Calculations on Zr2ON2 (C2, no. 5) with r²SCAN shifted to the HSE06 gap yield a n(0) of 2.62, a high-frequency relative permittivity of 6.87, an index of refraction at 589 nm of 2.78, a long-wavelength refractive-index anisotropy of 0.141, a Δn(589 nm) of 0.168 and an Abbe number Vd of 13.

Calculations on intermetallic SrCu6Sn2 (P4/mmm, no. 123) with r²SCAN yield an orbital-resolved DOS at EF for Sr 4d (eV⁻¹ per Sr atom) of 0.38, an orbital-resolved DOS at EF for Cu 3d (eV⁻¹ per Cu atom) of 0.099, an orbital-resolved DOS at EF for Sn 5s (eV⁻¹ per Sn atom) of 0.050 and an orbital-resolved DOS at EF for Sn 5p (eV⁻¹ per Sn atom) of 0.43.

Calculations on the cesium strontium titanium bromide CsSrTiBr6 (P1, no. 1) with r²SCAN+U+rVV10 yield a NV (300 K) of 1.6e+20 cm^-3, a valence-band separation Ev1 − Ev2 within the VBM spin channel of 1.02 eV and an E_VBM − E_VBM(opposite spin) of 1.11 eV.

With r²SCAN+rVV10, we obtain for Sr4TeS3 (R-3m, no. 166) an ab-plane hole mass of 0.80 m₀ and a m*h,∥c of 43 m₀.

With r²SCAN+rVV10 shifted to the HSE06 gap, we obtain for the cesium praseodymium cadmium telluride CsPrCdTe3 (Cmcm, no. 63) (remark: 4f levels left out) a calculated optical absorption onset relative to Eg of 0.16 eV, a lowest photon energy with direct absorption coefficient α_dir ≥ 10 μm⁻¹ of 2.75 eV, a direct absorption coefficient at 589 nm of 0.00 per μm and a theoretical maximum power conversion efficiency of a 0.5 μm thick solar cell from direct absorption of 15.1 %.

With r²SCAN, we obtain for intermetallic Sc4PdAgZn2 (R-3m, no. 166) a 3d-projected electron count per Sc site in the occupied bands of 2.0, a Sc 3d-band center vs. EF (occupied states) of -1.79 eV, a 4d-projected electron count per Pd site in the occupied bands of 9.3, a Pd 4d-band center vs. EF (occupied states) of -3.64 eV, a 4d-projected electron count per Ag site in the occupied bands of 9.7 and an Ag 4d-band center vs. EF (occupied states) of -5.37 eV.

Calculations on Cs2Ag2GeS4 (Fddd, no. 70) with r²SCAN+rVV10 yield a m*h,∥c of 0.81 m₀, an effective hole mass parallel to b of 2.5 m₀ and a hole effective mass along a of 5.8 m₀.

Calculations on the barium zinc bismuth antimonide Ba2ZnBiSb (Cmc21, no. 36) with r²SCAN+rVV10 yield a calculated direct band gap of 0.36 eV and a calculated energy gap including spin-orbit interaction of 0.11 eV.

With r²SCAN, we obtain for MgFe6Ge6 (P6/mmm) an absorptive part of the interband relative permittivity at 3 eV of 18 and an absorptive part of the interband relative permittivity at 5 eV of 12.

With HSE06, we obtain for Cs4CuP2Cl12 (C2/m, no. 12) a calculated E_gap of 2.2 eV.

Calculations on intermetallic MgNiIrSn (I-4m2, no. 119) with r²SCAN yield an absorption cross section per particle volume (C_abs/V) for a small sphere immersed in water, 400 to 700 nm of 19 μm²/μm³ and an absorption cross section per particle volume (C_abs/V) for a small sphere immersed in water, 700 to 1350 nm of 5.9 μm²/μm³.

With r²SCAN, we obtain for Nd2AuP2O (C2/m, no. 12) a C11 of 129 GPa, a C12 of 62.1 GPa, a C13 of 47.1 GPa, a C22 of 211 GPa, a C23 of 76.0 GPa and a C33 of 200 GPa.